Computed values

* alpha-Sr$_{2}$VO$_{4}$, biaxial ε$_{∥}$ = +0.75%, (110) plane: r2SCAN total magnetic moment per atom 0.14 μB per atom
* Mn$_{3}$VO$_{4}$F$_{3}$ (R3, #146): r2SCAN total magnetic moment per atom 0.00 μB per atom
* NaMn$_{2}$Ga$_{3}$O$_{8}$ (Pmna, #53): r2SCAN total magnetic moment per atom 0.00 μB per atom
* CdMnCl$_{4}$, atomically thin sheet, ε$_{biax}$ = +1.2% in plane: PW91 total magnetic moment per atom 0.83 μB per atom
* Eu2CdZn (P4/mmm): RPBE total magnetic moment per atom 3.58 μB per atom
* MgGdP2 (I41/amd): PBE+U total magnetic moment per atom 0.00 μB per atom
* NiCu$_{3}$ (Pm$\bar{3}$m, #221), fixed PtCu$_{3}$ cell: PBE total magnetic moment per atom 0.00 μB per atom
* Fe (Im-3m): PBEsol total magnetic moment per atom 2.01 μB per atom; vs experimental value: saturation moment per atom 2.221 μB (extrapolated to 0 K)
* Fe$_{7}$Co (Im$\bar{3}$m, #229), under biaxial strain of +2% in the (001) plane, other dimensions fixed: r2SCAN total magnetic moment per atom 2.55 μB per atom
* Fe3TlTe3 (P63/m): PBE total magnetic moment per atom 0.88 μB per atom
* Cr$_{2}$VC$_{2}$ (Cmcm, #63): PBE total magnetic moment per atom 0.00 μB per atom
* Na$_{6}$MnAs$_{4}$ (P6$_{3}$mc, #186): PBE total magnetic moment per atom 0.09 μB per atom